Crystal; Space group; System; Functional; Minimum S-Si distance [angstrom]; Minimum S-Ta distance [angstrom]; off-center displacement of S from the vacancy at the nearest ideal Si site [angstrom]
hexagonal TaSi2 (tantalum silicide); P6222, #180; S_i migration, at the highest saddle point of the 3D migration path, S with 4 Si and 2 Ta neighbors and host Si off-site, while at the energy minimum S displaces one Si and sits on its site; r²SCAN; 2.03; 2.33; 1.33